DFT results

| formula | space group | case | theory | remark | result | lab value |
|---|---|---|---|---|---|---|
| AlGaMgSe₄ | I4̄, No. 82 | - | r2SCAN and r2SCAN+rVV10 | - | ordinary index of refraction n_o (E ⊥ c) 2.309; refractive index for polarisation parallel to the c-axis 2.361 | - |
| FeLa₃O₇ | Cmcm, No. 63 | - | r2SCAN+U | may be too low, without LO-TO splitting | maximum phonon frequency 569 cm⁻¹ | - |
| Al₂Mg₂S₅ | P3̄m1, No. 164 | CB electrons | HSE06+SOC | - | Seebeck coefficient S at room temperature and doping concentration 1e+18 cm⁻³ -534 μV/K; Seebeck coefficient S at room temperature and doping concentration 1e+19 cm⁻³ -338 μV/K; Seebeck coefficient S at room temperature and doping concentration 1e+20 cm⁻³ -161 μV/K; Seebeck coefficient S at room temperature and doping concentration 1e+21 cm⁻³ -49 μV/K | - |
| As₄Ba₃Si₂ | C2/c, No. 15 | CB electrons | HSE06+SOC | - | Seebeck coefficient S at room temperature and doping concentration 1e+18 cm⁻³ -421 μV/K; Seebeck coefficient S at room temperature and doping concentration 1e+19 cm⁻³ -230 μV/K; Seebeck coefficient S at room temperature and doping concentration 1e+20 cm⁻³ -89 μV/K; Seebeck coefficient S at room temperature and doping concentration 1e+21 cm⁻³ -33 μV/K | - |
| Cr₂Mg₃O₁₂Si₃ garnet | - | at 300 K | r2SCAN+U | - | phonon frequency at which cumulative κ_lat reaches 50% of the total 93 cm⁻¹; phonon frequency at which cumulative κ_lat reaches 90% of the total 447 cm⁻¹ | - |
| BrNO₃ | P2₁2₁2₁, No. 19 | - | r2SCAN+rVV10 and r2SCAN | - | stiffness matrix element C11 14.0 GPa; stiffness matrix element C12 14.1 GPa; stiffness matrix element C13 8.6 GPa; stiffness matrix element C22 18.3 GPa; stiffness matrix element C23 2.1 GPa; stiffness matrix element C33 68.0 GPa | - |
| Cs2Pt3O8 | C2/m | - | r2SCAN meta-GGA | - | average on-site force constant of Cs 40 N/m; average on-site force constant of Pt 642 N/m; average on-site force constant of O 218 N/m | - |
| O₈P₂VZr | C2/m, No. 12 | - | HSE06 hybrid DFT | - | high-frequency dielectric constant 3.29; optical index n 1.81; birefringence magnitude 0.119; normal-incidence reflectivity from ε_∞ 0.084; high-frequency polarizability α_∞ 14.8 Å³ per formula unit | - |
| AgGaS₄Zn₂ | I4̄2m, No. 121 | - | r2SCAN meta-GGA | - | most intense Raman peak 347 cm⁻¹; Raman peak area percent (strongest line) 32; Raman efficiency dS/dΩ of the most intense line 440 ×10⁻⁹ per cm per sr; differential Raman cross section per unit volume summed over all lines 1400 ×10⁻⁹ per cm per sr; isotropic average of the electronic dielectric tensor 5.85 | - |
| La₅O₁₂Ta₂ | C2/m, No. 12 | - | r2SCAN and HSE06 | - | highest polar LO phonon frequency 696 cm⁻¹ | - |
| CuF₄Na₂ | P2₁/c, No. 14 | - | r2SCAN meta-GGA | - | minimum Cu–F interatomic distance 1.90 Å; minimum Na–F interatomic distance 2.27 Å | - |
| WO2(SeO3) | Cc | - | r2SCAN meta-GGA | signs depend on the cell's orientation | piezoelectric polarisation per unit strain, e11 1.38 C/m2; piezoelectric polarisation per unit strain, e12 0.37 C/m2; piezoelectric polarisation per unit strain, e13 1.50 C/m2; piezoelectric polarisation per unit strain, e15 0.17 C/m2; piezoelectric polarisation per unit strain, e24 0.11 C/m2; piezoelectric polarisation per unit strain, e26 0.39 C/m2 | - |
| AgFeO4 | P-1 | - | r2SCAN+U | without LO-TO splitting | highest-frequency Γ mode without LO–TO splitting 1235 cm⁻¹ | - |
| EuF3 | Pnma | - | r2SCAN meta-GGA | - | enthalpy of formation -3.99 eV atom⁻¹ | formation enthalpy = -1636 kJ/mol (298 K) |
| Al₃Ge₂O₁₄SbSr₃ | P321, No. 150 | CB electrons | r2SCAN+SOC | - | Seebeck coefficient S at T = 900 K and doping concentration 1e+18 cm⁻³ -533 μV/K; Seebeck coefficient S at T = 900 K and doping concentration 1e+19 cm⁻³ -336 μV/K; Seebeck coefficient S at T = 900 K and doping concentration 1e+20 cm⁻³ -155 μV/K | - |
| CLiNS | Pnma, No. 62 | - | r2SCAN+rVV10 | - | specific heat at constant volume at 298 K 1.14 kJ/(kg K) | - |
| Ba6SrZr(BO3)6 | R-3 | at 300 K | r2SCAN meta-GGA | - | phonon frequency at which cumulative κ_lat reaches 50% of the total 40 cm⁻¹; phonon frequency at which cumulative κ_lat reaches 90% of the total 115 cm⁻¹ | - |
| fergusonite NbO₄Sm | - | - | r2SCAN meta-GGA | - | enthalpy of formation -3.44 eV atom⁻¹ | - |
| AsSbSnZn | R3m, No. 160 | at 600 K | r2SCAN+rVV10 | - | size of cubic forces relative to harmonic forces in per cent for classical thermal motion 26; four-phonon share of heat-carrying phonon scattering in per cent 25; tunnelling contribution as a percentage of thermal conductivity 2 | - |
| SrAgF4 | I4/mcm | - | r2SCAN meta-GGA | - | phonon free energy F_ph(50 K) 40 meV/atom; phonon free energy F_ph(100 K) 37 meV/atom; phonon free energy F_ph(200 K) 21 meV/atom; phonon free energy F_ph(298 K) -4 meV/atom; phonon free energy F_ph(600 K) -124 meV/atom; phonon free energy F_ph(1000 K) -341 meV/atom | - |
| La3MnAlS7 | P63 | - | r2SCAN and HSE06 | - | maximum thickness-shear-mode (TSM) coupling coefficient k² 17.1 %; largest effective e_31 of a substrate-clamped film 1.37 C/m2; largest energy harvesting figure of merit e_31,f²/ε 7.5 GPa | - |
| Al2SiTe | I-42d | - | r2SCAN meta-GGA | - | powder SHG coefficient 51.0 pm/V; d_max for E(2ω) ∥ E(ω) 69.6 pm/V; nonlinear optical Miller delta δ_M 0.078 pm/V | - |
| α-ZnP2O6 | C2/c | at 600 K | r2SCAN meta-GGA | - | size of cubic forces relative to harmonic forces in per cent for classical thermal motion 19; four-phonon share of heat-carrying phonon scattering in per cent 25; tunnelling contribution as a percentage of thermal conductivity 24 | - |
| Pt2CdZn | P4/mmm | - | r2SCAN+SOC | The undoped crystal's own electrons and holes change the coefficient by 10 μV/K or more up to 10²¹ per cm³ at 300 K, up to 10²¹ at 600 K and up to 10²¹ at 900 K, and the second set's often at heavier doping and lower temperature too. Those values hang on the overlap, and on giving electrons and holes the same relaxation time | thermopower of the undoped material at room temperature assuming DOS-proportional scattering -6 μV/K; thermopower of the undoped material at 600 K assuming DOS-proportional scattering -12 μV/K; thermopower of the undoped material at 900 K assuming DOS-proportional scattering -15 μV/K | - |